First-principles data

zinc-blende MgS by TDDFT on the F centre (PBE0, in an embedded cluster) → TDDFT ⟨E_abs⟩ of the F center 2.97 eV, photon energy hν of the lowest F-centre band component (TDDFT) 2.97 eV, F-centre absorption band splitting by time-dependent density functional theory 0.00 eV
matlockite-type SrClF by TDDFT on the F centre (PBE0, in an embedded cluster) → TDDFT ⟨E_abs⟩ of the F center 3.00 eV, photon energy hν of the lowest F-centre band component (TDDFT) 2.799 eV, F-centre absorption band splitting by time-dependent density functional theory 0.62 eV
Sr2TeS (R-3m) by TDDFT on the F centre (PBE0, in an embedded cluster) → TDDFT ⟨E_abs⟩ of the F center 2.15 eV, photon energy hν of the lowest F-centre band component (TDDFT) 1.78 eV, F-centre absorption band splitting by time-dependent density functional theory 0.55 eV